Simulation summary

| formula | space group | system | functional | remark | result |
|---|---|---|---|---|---|
| amorphous indium-gallium oxide (3:1 In:Ga) | - | O atom (neighbours Ga at 1.91 Å (which has 4 O), In at 2.21 Å (6 O), In at 2.21 Å (5 O), In at 2.25 Å (5 O)), pristine, quenched model 8 | r2SCAN ΔSCF | not checked against measurements; a learned potential made the glass | O 1s BE shift vs. mean O BE of the defect-free film 0.59 eV |
| m-hafnium oxide | - | pair made of a substitutional magnesium impurity at the hafnium site and a substitutional titanium impurity at the hafnium site, charge -2, atom: O with 1 Ti at 1.80 Å, 1 Mg at 2.09 Å and 1 Hf at 2.14 Å, 1.8 Å from the defect | HSE06 ΔSCF on r2SCAN geometries | such values missed their lab check | O 1s core-level shift relative to the same site in the perfect crystal -0.51 eV; O 1s binding energy minus its site-averaged value in the defect-free lattice -0.77 eV |
| zinc-blende gallium arsenide | F-43m | pair made of a substitutional magnesium impurity at the gallium site and a substitutional oxygen impurity at the arsenic site, charge 0, atom: O with 2 Ga at 1.97 Å and 1 Mg at 2.00 Å, part of the defect | r2SCAN ΔSCF | such values missed their lab check; one k-point can split like atoms by about 0.3 eV | O 1s core-level shift with respect to O_As in the +1 charge state -0.37 eV; initial-state term of ΔE$_B$(O 1s) (reference: O on the As site, defect charge +1) -0.68 eV; O 1s XPS shift due to final-state effects (referenced to oxygen substituting for arsenic in the +1 charge state) 0.31 eV |
| fluorine-passivated anatase TiO$_2$(101), 5.2 terminal + 5.2 bridging F per nm² | - | O atom (bonded to H and C; donating an H bond to F) of intact adsorbed acetic acid, surface coverage 0.86 nm⁻² | PBEsol ΔSCF on r2SCAN+rVV10 geometries | not checked against measurements | ΔBE(O 1s) vs. O bonded to H and C in AcOH(g) 0.32 eV |
| amorphous gallium-zinc oxide (1:2 Ga:Zn) | - | O atom (of a hydroxyl; neighbours Ga at 1.94 Å (which has 5 O), Ga at 2.03 Å (6 O), Zn at 2.10 Å (4 O); H at 0.973 Å; 0.97 Å from the defect) at interstitial H (charge +1; as a hydroxyl; nearest metals Ga at 2.5 Å, Zn at 2.6 Å, Zn at 2.7 Å, Ga at 2.8 Å and Zn at 3.0 Å) | HSE06 ΔSCF on r2SCAN geometries | a learned potential made the glass; includes a lasting rearrangement of the glass; without the cell's charged background, about 0.2 eV higher per unit of positive charge | O 1s BE shift vs. mean O BE of the defect-free film 1.76 eV |
| a-Al$_2$O$_3$ on a-SiO$_2$ | - | O atom (bonded to 3 Al at 1.78 to 1.94 Å; 3.5 Å from the defect's centre; 3.7 Å into the amorphous Al2O3 from the other interface) at an O vacancy (charge 0; 4.4 Å into the amorphous Al2O3 from the interface) in a stack | PBEsol ΔSCF on HSE06 geometries | atoms' shifts narrowly missed their lab check; one small model of the interface; includes a wider rearrangement of the stack; atoms move off their sites | O 1s core-level shift (CLS) referenced to the same atom in the defect-free cell 0.14 eV; O 1s binding-energy shift excluding final-state screening, vs. the same atom with no defect 0.08 eV; screening part of the defect-induced O 1s core-level shift (same atom, with vs. without the defect) 0.06 eV |
| hexagonal lanthanum oxide | P-3m1 | pair made of a substitutional germanium impurity at the lanthanum site and a substitutional silicon impurity at the lanthanum site, charge 0, atom: O with 1 Si at 1.64 Å and 3 La at 2.53 to 3.26 Å, 1.6 Å from the defect | HSE06 ΔSCF on r2SCAN geometries | such values missed their lab check | O 1s core-level shift relative to the same site in the perfect crystal 0.81 eV; O 1s binding energy minus its site-averaged value in the defect-free lattice 0.94 eV |
| low-cristobalite SiO$_2$ (101) facet terminated by single silanols at 4.9/nm² | - | O atom (in CrHO3; bonded to Cr; one of 2 alike) of the adsorbed product of the step O-CrO2Cl* + H2O → O-CrO2(OH)* + HCl (earlier: CrO2Cl2 binds at O-H and loses Cl as HCl), surface coverage 0.61 nm⁻² | PBEsol ΔSCF on r2SCAN+rVV10 geometries | not checked against measurements; the product may have lower forms; less sure, as electrons probably drifted into a level that the hole pulls down | O 1s BE shift (reference: O attached to Cr in CrO$_2$Cl$_2$ vapor) -1.57 eV |
| a-SiO$_2$ on a-InGaZnO$_4$ (model 2) | - | O atom (bonded to 2 Si at 1.61 to 1.62 Å with an angle of 138°; 3.1 Å from the defect's centre; 2.3 Å into the amorphous SiO2 from the interface) at an O vacancy with added F (charge +1; 0.5 Å into the amorphous SiO2 from the interface) in a stack | PBEsol ΔSCF on HSE06 geometries | atoms' shifts narrowly missed their lab check; one small model of the interface; includes a wider rearrangement of the stack; includes this model's interface dipole | O 1s binding energy shift relative to the average inside the defect-free amorphous InGaZnO$_4$ 2.21 eV; initial-state (IS) core-level shift ΔE$_{IS}$ of O 1s, with the mean binding energy inside the defect-free amorphous InGaZnO$_4$ taken as zero 0.46 eV; O 1s CLS, screening part (ref. mean line inside defect-free a-InGaZnO$_4$) 1.75 eV |
| bare Pt(111) slab | - | O atom (bonded to C, and to Pt of the surface) of intact adsorbed HCOOH, surface coverage 0.94 nm⁻² | RPBE ΔSCF on r2SCAN+rVV10 geometries | not checked against measurements | O 1s BE shift (after adding the work function of the surface without adsorbates, reference: O attached to C in HCOOH vapor) -1.39 eV |
| TaN(001)–amorphous Al$_2$O$_3$–TaN(001) junction with O added at an areal density of 4.8 nm⁻² | - | O atom (bonded to 1 Ta at 1.86 Å and 1 Al at 1.91 Å with an angle of 109°; bonded to the added Ta; 4.1 Å into the amorphous Al2O3 from the electrode's outer plane) at Ta on Al's site (2.4 Å into the amorphous Al2O3 from the electrode's outer plane) in a stack | r2SCAN ΔSCF | atoms' shifts narrowly missed their lab check; one small model of the interface; the stack has a lower, rebuilt form; the shift's zero is unsure by a few tenths of an eV | O 1s XPS peak shift toward higher binding energy relative to the mean line of defect-free a-Al$_2$O$_3$ at 3–5.5 Å from the metal -1.04 eV |
| amorphous indium-zinc oxide (2:1 In:Zn) | - | O atom (neighbours Zn at 1.95 Å (which has 4 O), In at 2.10 Å (5 O), In at 2.16 Å (6 O), In at 2.28 Å (6 O)), pristine, quenched model 3 | HSE06 ΔSCF on r2SCAN geometries | not checked against measurements; a learned potential made the glass | O 1s BE shift vs. mean O BE of the defect-free film 0.33 eV |
| SiO$_2$/strained-Si$_{0.75}$Ge$_{0.25}$(001) (in-plane lattice constant of Si) | - | O atom (bonded to 2 Si at 1.62 to 1.71 Å with an angle of 167°; 3.8 Å from the defect's centre; 0.1 Å into the amorphous SiO2 from the interface) at a Si vacancy (charge -1; spin moment 1 μB; 3.4 Å into the Si0.75Ge0.25 from the interface) in a stack | r2SCAN ΔSCF on HSE06 geometries | atoms' shifts narrowly missed their lab check; one small model of the interface; the alloy is an ordered stand-in; the mean of any spin-split line; atoms move off their sites; a bond of the stack has broken; the defect has rebonded away from its first site | O 1s binding energy shift relative to the average inside the defect-free amorphous SiO$_2$ -1.82 eV |
| Al$_2$SiO$_5$/GaN(0001) interface | - | added O atom (bonded to 1 H at 0.96 Å, 1 Ga at 1.89 Å and 1 Al at 1.96 Å; 0.9 Å into the amorphous Al2SiO5 from the interface at the Ga face (0001) of GaN) at a Ga dangling bond (backed by three N) with added OH (charge 0; 0.2 Å into the amorphous Al2SiO5 from the interface at the Ga face (0001) of GaN) in a stack | r2SCAN ΔSCF on HSE06 geometries | atoms' shifts narrowly missed their lab check; one small model of the interface | O 1s binding energy shift relative to the average inside the defect-free amorphous Al$_2$SiO$_5$ 0.05 eV |
| amorphous gallium-zinc oxide (2:1 Ga:Zn) | - | O atom (neighbours Ga at 1.81 Å (which has 4 O), Ga at 1.86 Å (4 O), Zn at 1.91 Å (4 O)), pristine, quenched model 7 | LAK ΔSCF on r2SCAN geometries | not checked against measurements; a learned potential made the glass | O 1s BE shift vs. mean O BE of the defect-free film 0.69 eV |
| bare Al(111) slab | - | O atom (in C6H5CoO; bonded to C) of the adsorbed product of the step CoCp(CO)2 → Co(C5H5)(CO)* + CO*, surface coverage 0.91 nm⁻² | PBEsol ΔSCF on r2SCAN+rVV10 geometries | not checked against measurements; the product may have lower forms | E$_B$(O 1s) plus adsorbate-free surface work function, minus E$_B$ of O bonded to C in gaseous CoCp(CO)2 -2.52 eV |
| bare Ge(100) p(2×2) surface with tilted dimers | - | O atom (bonded to C; one of 2 alike) of intact adsorbed CoCp(CO)2, surface coverage 0.78 nm⁻² | PBEsol ΔSCF on r2SCAN+rVV10 geometries | not checked against measurements; less sure, as electrons probably drifted into a level that the hole pulls down | core-level O 1s binding-energy shift (relative to O bonded to C in gaseous CoCp(CO)2) -0.46 eV |
| a-HfO$_2$ on a-InGaZn$_4$O$_7$ | - | O atom (bonded to 1 H at 0.97 Å and 2 Hf at 2.13 to 2.18 Å; bonded to the added H; 4.4 Å into the amorphous HfO2 from the interface) at an O vacancy with added H (charge +3; 5.1 Å into the amorphous HfO2 from the interface) in a stack | PBEsol ΔSCF on HSE06 geometries | atoms' shifts narrowly missed their lab check; one small model of the interface; includes a wider rearrangement of the stack; atoms move off their sites; the passivant doesn't stay bonded at the defect; the defect has rebonded away from its first site | O 1s core-level shift (CLS) referenced to the same atom in the defect-free cell 2.30 eV; O 1s binding-energy shift excluding final-state screening, vs. the same atom with no defect 1.45 eV; screening part of the defect-induced O 1s core-level shift (same atom, with vs. without the defect) 0.85 eV |
| amorphous ZrO2 on amorphous Al2O3 | - | O atom (bonded to 2 Al at 1.80 to 2.07 Å and 1 Zr at 2.07 Å; 3.0 Å from the defect's centre; 0.9 Å into the amorphous Al2O3 from the interface) at interstitial H (charge -1; 3.1 Å into the amorphous Al2O3 from the interface) in a stack | r2SCAN ΔSCF on HSE06 geometries | atoms' shifts narrowly missed their lab check; one small model of the interface; includes a wider rearrangement of the stack | O 1s core-level shift (CLS) referenced to the same atom in the defect-free cell -0.16 eV |
| amorphous In-Ga-Zn oxide (In:Ga:Zn = 2:3:1) | - | O atom (neighbours Ga at 1.82 Å (which has 4 O), Ga at 1.93 Å (5 O), In at 2.19 Å (5 O), Zn at 2.31 Å (5 O); 2.58 Å from the defect) at an O vacancy (charge +2; the missing O was bonded to 2 In, 1 Ga and 1 Zn; nearest metals In at 2.3 Å, Zn at 2.3 Å, In at 2.9 Å, Ga at 2.9 Å and Ga at 3.4 Å) | r2SCAN ΔSCF | not checked against measurements; a learned potential made the glass; without the cell's charged background, about 0.2 eV higher per unit of positive charge | O 1s BE shift vs. mean O BE of the defect-free film -0.04 eV |
| bare Rh(111) slab | - | O atom (bonded to C and Ti, and to Rh of the surface; one of 3 alike) of intact adsorbed Ti(OMe)4, surface coverage 1.01 nm⁻² | RPBE ΔSCF on r2SCAN+rVV10 geometries | not checked against measurements | core-level O 1s binding-energy shift (relative to O bonded to C and Ti in gaseous Ti(OMe)4, after adding the adsorbate-free surface's work function) -1.01 eV |
| amorphous indium-zinc oxide (5:1 In:Zn) | - | O atom (neighbours In at 2.13 Å (which has 5 O), In at 2.16 Å (5 O), In at 2.28 Å (6 O), In at 2.38 Å (5 O); 2.61 Å from the defect) at interstitial H (charge -1; as H on metal; nearest metals In at 1.9 Å, In at 1.9 Å, In at 2.3 Å, In at 3.0 Å and Zn at 3.6 Å) | r2SCAN ΔSCF | not checked against measurements; a learned potential made the glass; usually not the lowest form at this charge; without the cell's charged background, about 0.2 eV higher per unit of positive charge | O 1s BE shift vs. mean O BE of the defect-free film -0.42 eV |
| SiO$_2$ on the polar planes of SiC (4H polytype) | - | O atom (bonded to 2 Si at 1.61 to 1.62 Å with an angle of 157°; 3.3 Å from the defect's centre; 2.2 Å into the amorphous SiO2 from the interface at the C face (000-1) of 4H-SiC) at a C dangling bond (backed by three Si) with added Cl (charge 0; 0.1 Å into the 4H-SiC from the interface at the C face (000-1) of 4H-SiC) in a stack | HSE06 ΔSCF | atoms' shifts narrowly missed their lab check; one small model of the interface | O 1s core-level shift (CLS) referenced to the same atom in the defect-free cell -0.27 eV |
| amorphous multicomponent oxide with In, Ga and Zn cations in a mole ratio of 1:1:2 | - | O atom (neighbours Ga at 1.86 Å (which has 4 O), Zn at 1.95 Å (4 O), Zn at 1.97 Å (4 O), Zn at 2.00 Å (4 O)), pristine, quenched model 7 | LAK ΔSCF on r2SCAN geometries | not checked against measurements; a learned potential made the glass | O 1s BE shift vs. mean O BE of the defect-free film 0.34 eV |
| amorphous indium-gallium oxide (1:5 In:Ga) | - | O atom (neighbours Ga at 1.82 Å (which has 4 O), Ga at 1.97 Å (4 O), In at 2.10 Å (5 O); 2.28 Å from the defect) at an O vacancy (charge +2; the missing O was bonded to 1 In and 2 Ga; nearest metals Ga at 2.2 Å, In at 2.3 Å, Ga at 2.7 Å, Ga at 2.9 Å and Ga at 3.3 Å) | HSE06 ΔSCF on r2SCAN geometries | not checked against measurements; a learned potential made the glass; without the cell's charged background, about 0.2 eV higher per unit of positive charge | O 1s BE shift vs. mean O BE of the defect-free film 0.74 eV |
| amorphous indium-zinc oxide (1:1 In:Zn) | - | O atom (neighbours Zn at 1.95 Å (which has 4 O), In at 2.07 Å (5 O), In at 2.14 Å (6 O), In at 2.25 Å (5 O); 2.55 Å from the defect) at an O vacancy (charge 0; the missing O was bonded to 3 In and 1 Zn; nearest metals Zn at 1.6 Å, In at 2.0 Å, In at 2.0 Å, In at 2.9 Å and In at 3.1 Å) | r2SCAN ΔSCF | not checked against measurements; a learned potential made the glass | O 1s BE shift vs. mean O BE of the defect-free film 0.12 eV |
| HfO$_2$/Si(001) | - | O atom (bonded to 3 Hf at 2.05 to 2.28 Å; 4.0 Å from the defect's centre; 2.8 Å into the amorphous HfO2 from the interface) at an O vacancy with added 2 H (charge 0; at the interface) in a stack | r2SCAN ΔSCF on HSE06 geometries | atoms' shifts narrowly missed their lab check; one small model of the interface | O 1s binding energy shift relative to the average inside the defect-free amorphous HfO$_2$ -0.61 eV |
| amorphous multicomponent oxide with In, Ga and Zn cations in a mole ratio of 1:4:1 | - | O atom (neighbours Ga at 1.83 Å (which has 4 O), Ga at 1.96 Å (4 O), Zn at 1.98 Å (4 O); 2.56 Å from the defect) at an O vacancy holding one H (charge +1; as H on metal; the missing O was bonded to 2 Ga and 1 Zn; nearest metals Zn at 1.6 Å, Ga at 1.7 Å, Ga at 3.1 Å, Ga at 3.1 Å and Ga at 3.3 Å) | LAK ΔSCF on r2SCAN geometries | not checked against measurements; a learned potential made the glass; without the cell's charged background, about 0.2 eV higher per unit of positive charge | O 1s BE shift vs. mean O BE of the defect-free film -0.44 eV |
| Al2O3 on cation-terminated In0.5Ga0.5As(001) | - | O atom (bonded to 3 Al at 1.75 to 1.86 Å; 1.6 Å from the defect's centre; 2.2 Å into the amorphous Al2O3 from the interface) at an O vacancy (charge 0; 1.7 Å into the amorphous Al2O3 from the interface) in a stack | r2SCAN ΔSCF on HSE06 geometries | atoms' shifts narrowly missed their lab check; one small model of the interface; the alloy is an ordered stand-in; includes a wider rearrangement of the stack; its carriers may lie in a trap of the stack's own | O 1s core-level shift (CLS) referenced to the same atom in the defect-free cell 2.46 eV |
| amorphous multicomponent oxide with In, Ga and Zn cations in a mole ratio of 3:2:1 | - | O atom (neighbours Ga at 1.85 Å (which has 4 O), Zn at 1.95 Å (4 O), In at 2.14 Å (6 O); 2.57 Å from the defect) at interstitial H (charge -1; as H on metal; nearest metals In at 1.8 Å, Ga at 2.0 Å, Zn at 2.0 Å, Ga at 2.8 Å and Ga at 3.1 Å) | LAK ΔSCF on r2SCAN geometries | not checked against measurements; a learned potential made the glass; usually not the lowest form at this charge; without the cell's charged background, about 0.2 eV higher per unit of positive charge | O 1s BE shift vs. mean O BE of the defect-free film -0.37 eV |
| a-HfO$_2$ on a-InGa$_3$Zn$_2$O$_8$ | - | O atom (bonded to 2 Ga at 1.81 to 1.88 Å and 1 Zn at 1.93 Å; 3.2 Å from the defect's centre; 5.6 Å into the amorphous InGa3Zn2O8 from the other interface) at an O vacancy with added N (charge -1; 6.2 Å into the amorphous InGa3Zn2O8 from the interface) in a stack | r2SCAN ΔSCF on HSE06 geometries | atoms' shifts narrowly missed their lab check; one small model of the interface; includes a wider rearrangement of the stack | O 1s binding energy shift relative to the average inside the defect-free amorphous InGa$_3$Zn$_2$O$_8$ -0.37 eV |
| bare Pd(111) slab | - | O atom (bonded to H and C, and to Pd of the surface) of intact adsorbed iPrOH, surface coverage 0.95 nm⁻² | r2SCAN ΔSCF on r2SCAN+rVV10 geometries | not checked against measurements | core-level O 1s binding-energy shift (relative to O bonded to H and C in gaseous iPrOH, after adding the adsorbate-free surface's work function) -0.87 eV; initial-state part of the O 1s shift (relative to O bonded to H and C in gaseous iPrOH, after adding the adsorbate-free surface's work function) 2.14 eV; final-state (screening) part of the O 1s shift (relative to O bonded to H and C in gaseous iPrOH, after adding the adsorbate-free surface's work function) -3.01 eV |